Simulation summary

[r2SCAN+SOC] Pd₂AsTe (space group P6̄m2): calculated energy band gap = 0.00 eV
[GAM] ZrNaRb₂OF₅ (space group I4mm) (remark: doubtful): hole conductivity effective mass (directional harmonic mean) = 3.733 m_0
[GGA-PBEsol] Hg₅S₂Se₂Te (space group I4̄m2): Hill shear modulus = 14.01 GPa, VRH-averaged elastic modulus E = 38.60 GPa, C11 = 78.71 GPa, C12 = 33.61 GPa, C13 = 47.06 GPa, C33 = 60.24 GPa
[GGA-PBEsol] Sn₅Se₅S (100) surface (space group C2/m), d_slab = 6.1 Å: surface energy per unit area = 0.64 J m⁻²